Computed values

Compound & Space group & Case & Functional & Remark & Surface energy γ [J/m2] \\
\hline
(110) CsCl-type LiAg surface & Pm-3m & 13.2-Å-thick slab & GGA-PBE & doubtful: it includes the strain energy of another functional's geometry & 0.61 \\